Computed values

Task: estimate the r²SCAN result for Sc<sub>4</sub>Mg (space group I4/mmm).
Answer: Sc 3d electron count per atom (filled states) 1.9 and mean energy of the filled scandium 3d states measured from the Fermi level -0.92 eV

Q: What does r2SCAN+rVV10 give for CsUV<sub>3</sub>O<sub>11</sub> (space group P2<sub>1</sub>/c)?
A: The mean atoms-in-molecules (AIM) basin volume for Cs is 36.0 Å3, the mean atoms-in-molecules (AIM) basin volume for U is 14.1 Å3, the mean atoms-in-molecules (AIM) basin volume for V is 6.7 Å3 and the mean atoms-in-molecules (AIM) basin volume for O is 14.6 Å3.

Q: What does r²SCAN give for BaSr<sub>5</sub>Au<sub>6</sub> (space group Cmmm)?
A: The formation energy from the elements is -0.76 eV/atom.

Q: What does r2SCAN+rVV10 give for MnC6O2N6H8 (space group C2/m)?
A: The EFG V<sub>zz</sub> (Mn) is 1.32 ×10²¹ V/m², the quadrupole asymmetry parameter for manganese is 0.23, the magnitude of the Mn quadrupole coupling constant is 10.5 MHz, the frequency of the uppermost Mn NQR line is 3.12 MHz, the EFG V<sub>zz</sub> (O) is -17.3 ×10²¹ V/m² and the quadrupole asymmetry parameter for oxygen is 0.79.